When NbRhPtPd (I-4m2) is calculated with DFT-LDA, the calculated bandgap is 0.0 eV.
We ran r2SCAN meta-GGA on In3SnPb2Sb3 (#146) and found that its calculated bandgap is 0.0 eV.
We ran HISS on ordered Si0.5Ge0.25Sn0.25 (#25) (remark: doubtful) and found that its calculated bandgap is 0.4 eV.
When Sr3As2O8 (#166) is calculated with DFT (PBEsol) (remark: doubtful: two programs disagree under PBEsol), the calculated bandgap is 4.1 eV.
When SrPbHf2O6 (Imm2) (+2% uniaxial strain along [001], other dimensions held) is calculated with HSE06 hybrid DFT, the calculated bandgap is 4.7 eV.
When TiMo5RuAg (#25) is calculated with HSE06 hybrid DFT, the calculated bandgap is 0.0 eV.
When RbK2H2F (#139) (+1.5% isotropic strain within the (001) plane) is calculated with r2SCAN meta-GGA, the calculated bandgap is 4.2 eV.
When MgGa2Se3Te (#1) (uniaxial [010] strain of -0.75%) is calculated with HSE06 hybrid DFT, the calculated bandgap is 2.6 eV.